DFT results

| Compound | Case | Functional | Remark | log10 of net reaction events per site per second at 150 °C, disregarding competing reactions | log10 of net reaction events per site per second at 250 °C, disregarding competing reactions | log10 of net reaction events per site per second at 350 °C, disregarding competing reactions | log10 of net reaction events per site per second at 450 °C, disregarding competing reactions |
|---|---|---|---|---|---|---|---|
| methylated a-SiO2 (SiOCH model) with 2.8 Si-CH3 and 1.4 OH per nm² | reaction Ru(C6H6)(chd) → Ru(C6H6)* + chd (with further changes of bonds; Ru(C6H6)(chd) = (benzene)(1,3-cyclohexadiene)ruthenium), in-plane cell area 1.45 nm², pressure of the gas 10 Pa | transition-state theory on optB88-vdW//r²SCAN+rVV10 | r2SCAN+rVV10 missed its lab check on sticking probabilities; a lower path may exist; one patch of a glass that a learned potential made; other bonds change too; the adsorbed product is no minimum; the slab may have a lower form; with estimated vibrations | -14.2 | -11.9 | -10.4 | -9.3 |